We ran r²SCAN on a (100) slab of orthorhombic barium chloride (No. 62) and found that its E_surf is 0.31 J/m^2.
When monoclinic BiSb3S6 (No. 11) is calculated with r2SCAN+rVV10, the mass per unit volume is 5.14 g/cm³, the decomposition energy ΔEd (compound minus competing phases) is 2 meV atom⁻¹ and the crystal binding energy relative to isolated atoms is 3.29 eV/atom.
When monoclinic BaPd3Sb2 (No. 12) is calculated with r2SCAN+rVV10, the V/N is 23.1 Å³ per atom.
We ran HSE on trigonal K2TeO3 (potassium tellurite) (No. 147) and found that its net spin moment is 0.00 μ_B/atom.
When tetragonal CdIn2GeN4 (No. 121) is calculated with HSE06+D3, the calculated energy gap is 1.30 eV.
We ran r2SCAN+U, with independent particles on inverse spinel nickel ferrite (No. 74) (gap: own, wavelength: 450, period: 100, width: 30, height: 150) and found that its refractive index n of the film at 450 nm is 2.96 and its thin-film extinction coefficient (k) at λ = 450 nm is 0.31.
When a (31-1) slab of monoclinic Ag2CuCoO4 (No. 10) is calculated with r²SCAN (remark: may be polar), the E_surf is 1.23 J/m^2.
We ran Boltzmann equation in r2SCAN, with S's mass set to 79 on trigonal Cd2SeS (No. 156) (temperature: 300, mass of: S, mass: 79.0) and found that its r2SCAN Boltzmann-transport lattice thermal conductivity κ_lat at room temperature, averaged over x, y and z, with the mass of one element artificially changed is 7.22 W/m-K, its lattice thermal conductivity along the most conductive direction at room temperature (BTE, r2SCAN, atomic mass of one element changed) is 7.23 W/m-K, its minimum over directions of the lattice thermal conductivity κl at room temperature from r2SCAN Boltzmann transport with mass substitution on one element is 7.21 W/m-K, its lattice thermal conductivity anisotropy κ_max/κ_min at room temperature with one element's mass changed (BTE, r2SCAN) is 1.00, its r2SCAN BTE isotope-pure κph at room temperature, averaged over directions, with one element assigned a different mass is 7.34 W/m-K and its average phonon linewidth-to-frequency ratio at room temperature from the r2SCAN Boltzmann transport equation with the mass of one element modified is 2.49 %.
When monoclinic KTaO(P2O7) (No. 14) is calculated with r²SCAN, the net spin moment is 0.00 μ_B/atom.
When hexagonal InAlO3 (No. 194) is calculated with r2SCAN+rVV10, the V/N is 10.8 Å³ per atom.
We ran an independent-particle absorption spectrum (r2SCAN, shifted to HSE06's gap) on cubic La3Sc2Ga3O12 (lanthanum scandium gallium garnet) (No. 230) and found that its photon energy at α = 1 × 10⁴ cm⁻¹ is 5.08 eV, its static birefringence Δn (IPA) is 0.000, its difference in optical absorption threshold between polarizations is 0.00 eV, its static refractive index in the independent-particle approximation is 1.93, its ε∞ (IPA) is 3.74 and its optical absorption coefficient α at 589 nm is 0.00 per μm.
We ran r2SCAN+rVV10 on Cu3BS4 (I-42m) and found that its V/N is 15.5 Å³ per atom.